Calculated properties

## ZrRuP (Pnma)
PET-MAD-S 1.6 (machine-learned potential) results
atomic volume: 15.3 Å3/atom

## Bi2OS2 (P4/nmm)
PBE+D3(BJ) results
atomic volume: 21.6 Å3/atom